Q: What does vdW-DF give for a Ga$_{\mathrm{Zn}}$ center (site 1 of 2) in ordered Mg$_{0.25}$Zn$_{0.75}$O [I-42m, #121] (1 out of 12) (remark: doubtful: it includes the strain energy of another functional's geometry)?
A: The substitution energy E$_{sub}$ is 0.49 eV.

Q: What does r2SCAN give for Lu substituting for Y in YAuGe [Cmc21] (1 in 8)?
A: The substitution energy E$_{sub}$ is 0.33 eV.

Q: What does PET-MAD-S 1.6 (machine-learned potential) give for a Sb$_{\mathrm{Se}}$ center in ZrSeTe [P-6m2, #187] (1 out of 8) (remark: doubtful: it includes the strain energy of another functional's geometry)?
A: The substitution energy E$_{sub}$ is 1.84 eV.

Q: What does PBEsol give for a Sb$_{\mathrm{Te}}$ center in ordered Sn$_{0.5}$Ge$_{0.5}$Se$_{0.5}$Te$_{0.5}$ [R3m, #160] (1 out of 7) (remark: doubtful)?
A: The substitution energy E$_{sub}$ is 0.61 eV.

Q: What does SevenNet-0 (machine-learned potential) give for a Mg$_{\mathrm{Ni}}$ center (4-fold site) in Ni$_{3}$S$_{4}$ [I4$_{1}$/amd, #141] (1 out of 12)?
A: The substitution energy E$_{sub}$ is -0.53 eV.

Task: estimate the PBEsol result for a Ti$_{\mathrm{Hf}}$ center in HfNbC$_{2}$ [P4/mmm, #123] (1 out of 8).
Answer: substitution energy E$_{sub}$ 0.17 eV

Task: estimate the rev-vdW-DF2 result for a Hf$_{\mathrm{Ca}}$ center in Ca$_{2}$Cu$_{6}$P$_{5}$ [Fmmm, #69] (1 out of 4) (remark: doubtful: it includes the strain energy of another functional's geometry).
Answer: substitution energy E$_{sub}$ 2.20 eV

Q: What does PET-MAD-S 1.6 (machine-learned potential) give for an In$_{\mathrm{Si}}$ center (site 2 of 2) in VSiC$_{2}$ [P3m1, #156] (1 out of 8)?
A: The substitution energy E$_{sub}$ is 3.42 eV.

Q: What does vdW-DF-cx give for a Sb$_{\mathrm{Nb}}$ center in NbWS$_{4}$ [R3m, #160] (1 out of 4) (remark: doubtful: it includes the strain energy of another functional's geometry)?
A: The substitution energy E$_{sub}$ is 5.21 eV.

Q: What does PET-OMat-S (machine-learned potential) give for Ni substituting for Ag (site 2 of 4) in AgAlTe2 [Pm] (1 in 8)?
A: The substitution energy E$_{sub}$ is -0.47 eV.

Q: What does PET-MAD-S 1.6 (machine-learned potential) give for Cd substituting for B in MoB4 [Immm] (1 in 20)?
A: The substitution energy E$_{sub}$ is 3.85 eV.

Task: estimate the MACE-MPA-0 (machine-learned potential) result for a C$_{\mathrm{N}}$ center (site 2 of 3) in B$_{2}$NP [Cm, #8] (1 out of 6).
Answer: substitution energy E$_{sub}$ 1.36 eV

Q: What does LDA give for a Br$_{\mathrm{S}}$ center (site 1 of 3) in ordered MoS$_{0.75}$Te$_{1.25}$ [Pm, #6] (1 out of 6) (remark: doubtful: it includes the strain energy of another functional's geometry)?
A: The substitution energy E$_{sub}$ is 1.27 eV.

Q: What does PBE give for an Al$_{\mathrm{Sn}}$ center in Ti$_{6}$BSn$_{2}$ [P-62m, #189] (1 out of 6)?
A: The substitution energy E$_{sub}$ is 0.45 eV.

Task: estimate the PET-OMat-S (machine-learned potential) result for Cs substituting for Rb in vacancy-ordered double perovskite Rb2PtCl6 [Fm-3m] (1 in 8).
Answer: substitution energy E$_{sub}$ -0.14 eV

Task: estimate the PET-OMat-S+D3(BJ) (machine-learned potential) result for As substituting for S (site 5 of 7) in W2Mo2S7Te [P3m1] (1 in 21).
Answer: substitution energy E$_{sub}$ 1.77 eV

Task: estimate the LDA result for a P$_{\mathrm{N}}$ center in rocksalt ZrN [Fm-3m, #225] (1 out of 16) (remark: doubtful: it includes the strain energy of another functional's geometry).
Answer: substitution energy E$_{sub}$ 3.90 eV

Q: What does PBE give for Mg substituting for Ti (site 5 of 5) in TaTi7Si8 [Pmmm] (1 in 14) (remark: doubtful: it includes the strain energy of another functional's geometry)?
A: The substitution energy E$_{sub}$ is 1.73 eV.

Task: estimate the PBE+D3(BJ) result for a Nb$_{\mathrm{W}}$ center (site 2 of 2) in W$_{2}$MoVS$_{8}$ [Pmm2, #25] (1 out of 4).
Answer: substitution energy E$_{sub}$ -0.53 eV

Q: What does LDA give for S substituting for N in rock-salt HfN [Fm-3m] (1 in 16) (remark: doubtful: it includes the strain energy of another functional's geometry)?
A: The substitution energy E$_{sub}$ is 3.31 eV.

Task: estimate the AM05 result for Sb substituting for Pb (site 1 of 3) in Pb5SSe4 [C2/m] (1 in 15) (remark: doubtful: it includes the strain energy of another functional's geometry).
Answer: substitution energy E$_{sub}$ 1.36 eV

Q: What does SevenNet-0 (machine-learned potential) give for an O$_{\mathrm{N}}$ center (site 1 of 2) in β-Si$_{3}$N$_{4}$ (1 out of 16)?
A: The substitution energy E$_{sub}$ is -1.28 eV.

Q: What does PBEsol give for a Sb$_{\mathrm{Ge}}$ center in ordered Ge$_{0.5}$Si$_{0.5}$O$_{2}$ [I4$_{1}$md, #109] (1 out of 6) (remark: doubtful)?
A: The substitution energy E$_{sub}$ is 3.57 eV.

Task: estimate the r2SCAN result for S substituting for Te in Sb3TeSe2 [P-3m1] (1 in 8) (remark: doubtful: it includes the strain energy of another functional's geometry).
Answer: substitution energy E$_{sub}$ -0.02 eV

Q: What does LDA give for a N$_{\mathrm{O}}$ center (site 3 of 6) in Pb$_{3}$ZrTi$_{2}$O$_{9}$ [Cm, #8] (1 out of 18)?
A: The substitution energy E$_{sub}$ is 5.24 eV.

Task: estimate the PBEsol result for a P$_{\mathrm{S}}$ center in stannite Cu$_{2}$ZnSnS$_{4}$ (1 out of 16).
Answer: substitution energy E$_{sub}$ 1.10 eV

Task: estimate the SevenNet-0 (machine-learned potential) result for Ru substituting for Ni in CoNi3Si8 [Pm-3m] (1 in 12).
Answer: substitution energy E$_{sub}$ -0.33 eV

Q: What does SevenNet-l3i5 (machine-learned potential) give for a C$_{\mathrm{N}}$ center (site 6 of 8) in ordered Ge$_{0.5}$Si$_{2.5}$N$_{4}$ [Pm, #6] (1 out of 16)?
A: The substitution energy E$_{sub}$ is 3.53 eV.

Task: estimate the SevenNet-l3i5 (machine-learned potential) result for a Te$_{\mathrm{As}}$ center (site 2 of 2) in ordered GaSb$_{0.5}$As$_{0.5}$ [Pmm2, #25] (1 out of 6).
Answer: substitution energy E$_{sub}$ 0.14 eV

Q: What does r2SCAN give for an O$_{\mathrm{Cl}}$ center in ZrPCl [P3m1, #156] (+2.4% biaxial strain in the (0001) plane, 1/9 doping) (remark: doubtful: it includes the strain energy of another functional's geometry)?
A: The substitution energy E$_{sub}$ is -0.20 eV.

Q: What does r2SCAN give for a La$_{\mathrm{Ce}}$ center in Ce$_{2}$ZrS$_{6}$ [P-3m1, #164] (1 out of 8)?
A: The substitution energy E$_{sub}$ is 0.15 eV.

Q: What does PBE give for As substituting for Sb in zinc-blende GaSb [F-43m] (1 in 16)?
A: The substitution energy E$_{sub}$ is -0.21 eV.